compound & space group & method & formation energy [eV per atom] \\
\hline
Ga7As6Bi & I-4m2, No. 119 & DFT-PBEsol & -0.23 \\
Zr4CN3 & P-3m1, No. 164 & DFT-r2SCAN & -1.64 \\